First-principles data

r2SCAN meta-GGA run on amorphous InGaZnO4, In atom (bonded to 5 O; 3.23 Å from the defect) at an O vacancy (charge +2; the missing O was bonded to 1 In, 1 Ga and 1 Zn; nearest metals In at 2.2 Å, Ga at 2.4 Å, Zn at 2.7 Å, Zn at 2.8 Å and In at 3.2 Å) (remark: not checked against measurements; a learned potential made the glass; without the cell's charged background, about 0.2 eV higher per unit of positive charge; with the core hole its sign may differ) finished: In 1s BE shift (initial state only) vs. mean In BE of the defect-free film = 0.23 eV, In 1s binding energy shift in the initial-state approximation, relative to the same atom without the defect = 0.28 eV